Computed values

| compound | space group | system | functional | calculated band gap [eV] |
|---|---|---|---|---|
| CoNi3Si4 | No. 146 | -1% uniaxial strain parallel to [0001] | DFT (LDA) | 0.00 |